| Crystal | System | Theory | Remark | Result |
|---|---|---|---|---|
| the gas-phase abstraction Si(OCH3)4 + Cl → Si(OCH2)(OCH3)3 + HCl | - | ωB97M-V//ωB97X-D3(BJ) | - | molar reaction enthalpy ΔrH at T = 298 K -27.1 kJ/mol; ΔGr at 1 bar and 100 °C -41.4 kJ/mol; ΔGr at 1 bar and 200 °C -45.7 kJ/mol; ΔGr at 1 bar and 300 °C -50.2 kJ/mol; ΔGr at 1 bar and 400 °C -54.9 kJ/mol |
| gas-phase protolysis Ru(CH3)Cp(CO)2 + HCOOH → Ru(HCOO)Cp(CO)2 + CH4 | - | r2SCAN-D4//ωB97X-D3(BJ) | the same calculation in ωB97M-V missed its lab check on transition metals' reaction enthalpies | molar reaction enthalpy ΔrH at T = 298 K -60.5 kJ/mol |
| RuHCl(CO)3 + AlH3 → RuH2(CO)3 + AlH2Cl (gas-phase ligand exchange) | - | CCSD(T)//ωB97X-D3(BJ) | not checked against measurements | molar reaction enthalpy ΔrH at T = 298 K -68.3 kJ/mol |
| gas-phase abstraction Al(CH3CH(CH3)O)(CH3)2 + Cl → Al(CH3C(CH3)O)(CH3)2 + HCl | - | r2SCAN-D4//ωB97X-D3(BJ) | - | molar reaction enthalpy ΔrH at T = 298 K -65.2 kJ/mol |
| protonolysis reaction TiCl4 + CH3C(O)OH → Ti(CH3C(O)O)Cl3 + HCl in the gas phase | - | r2SCAN-D4//ωB97X-D3(BJ) | the same calculation in ωB97M-V missed its lab check on transition metals' reaction enthalpies | molar reaction enthalpy ΔrH at T = 298 K 3.3 kJ/mol |
| gas-phase abstraction Ir(cod)Cp + OH → Ir(cyclo[CH2CH2CHCHCH2CHCHCH])Cp + H2O | cod: 1,5-cyclooctadiene | PW6B95-D3(BJ)//ωB97X-D3(BJ) | the same calculation in ωB97M-V missed its lab check on transition metals' reaction enthalpies | molar reaction enthalpy ΔrH at T = 298 K -111.2 kJ/mol |
| gas-phase conversion of RhCl3 to Rh(SiCl3)Cl2 via silylation by SiHCl3 with release of HCl | - | PW6B95-D3(BJ)//ωB97X-D3(BJ) | not checked against measurements; a ground state's spin is unsure | molar reaction enthalpy ΔrH at T = 298 K -84.9 kJ/mol |
| the gas-phase insertion In(CH3)3 + SiHCl → In(SiHClCH3)(CH3)2 | - | PBE0-D3(BJ)//ωB97X-D3(BJ) | - | molar reaction enthalpy ΔrH at T = 298 K -252.5 kJ/mol |
| the gas-phase ligand exchange SiH3N(CH3)2 + SiH(CH3)3 → SiH4 + Si(CH3)3(N(CH3)2) | - | CCSD(T)//ωB97X-D3(BJ) | not checked against measurements | molar reaction enthalpy ΔrH at T = 298 K -13.7 kJ/mol |
| the gas-phase ligand exchange Ti(CH3)2I2 + Al(CH3)3 → Ti(CH3)3I + Al(CH3)2I | - | ωB97M-V//ωB97X-D3(BJ) | not checked against measurements | molar reaction enthalpy ΔrH at T = 298 K 12.5 kJ/mol; ΔGr at 1 bar and 100 °C 6.4 kJ/mol; ΔGr at 1 bar and 200 °C 4.8 kJ/mol; ΔGr at 1 bar and 300 °C 3.2 kJ/mol; ΔGr at 1 bar and 400 °C 1.6 kJ/mol |
| the gas-phase oxidative addition IrH(CO)3 + CH3OH → IrH2(CH3O)(CO)3 | - | r2SCAN-D4//ωB97X-D3(BJ) | the same calculation in ωB97M-V missed its lab check on transition metals' reaction enthalpies | molar reaction enthalpy ΔrH at T = 298 K -5.9 kJ/mol |
| Rh(NH2)F5 + NH3 → Rh(NH2)2F4 + HF (gas-phase protonolysis) | - | PW6B95-D3(BJ)//ωB97X-D3(BJ) | the same calculation in ωB97M-V missed its lab check on transition metals' reaction enthalpies; spin-contaminated | molar reaction enthalpy ΔrH at T = 298 K -133.4 kJ/mol |